Calculated properties

GGA-PBE predicts that ordered Cd0.2Zn0.8S0.6Te0.4 (R3m, #160) has a frequency of the lowest Γ-point optical mode (negative values denote imaginary frequencies) of 26.80 1/cm. GGA-PBEsol predicts that the (010) surface of W3Mo (Immm) (6.7 Å film) has an average DOS within approximately ±0.2 eV of the Fermi level of 0.803 states/eV per atom. GGA-PBE gives a (001)-cut slab of NiAs2 (~9 Å thick, outermost Ni replaced by Co) an average DOS within approximately ±0.2 eV of the Fermi level of 0.546 states/eV per atom. GGA-PBEsol gives a neutral Ge vacancy (site 4 of 7) in ordered Sn0.3125Ge0.6875 (Pmm2, #25) (32-atom simulation cell, Sn-rich chemical potentials) a defect formation energy of 1.47 eV.